Simulation summary

Within MACE-MPA-0 (machine-learned potential), Pt4Pd6LiAu (space group I4/mmm) is found to have an atomic volume of 15.5 Å³/atom.
Within r2SCAN, MgHgIn2F10 (space group P-1) is found to have an atomic volume of 14.1 Å³/atom.